| Compound | Symmetry | System | Method | Computed signed energy gap Eg including SOC (negative for overlapping bands) [eV] |
|---|---|---|---|---|
| monoclinic SrSnTe2 | Pm, #6 | temperature: 300, doping: 20 | r2SCAN's bands with HSE06's correction to the gap (with spin-orbit coupling) | 0.77 |